Computed values

[r2SCAN ΔSCF on r2SCAN+rVV10 geometries] bare RuAl(110), surface Ru atom (bonded to H, 6 Al and 4 Ru, and to C of the adsorbate; 0.1 Å above the adsorbate-free surface's top heavy atom) beside reacted SiHMe3 (split into C2H6Si (on Ru), H (on Ru) and CH3 (on Ru)), coverage 1.00 per nm² (remark: its lab check passed, but had no case like this; other products may be lower): core-level Ru 3d5/2 binding-energy shift (relative to the substrate's own line) = 0.14 eV, initial-state part of the Ru 3d5/2 shift (relative to the substrate's own line) = 0.22 eV, final-state (screening) part of the Ru 3d5/2 shift (relative to the substrate's own line) = -0.08 eV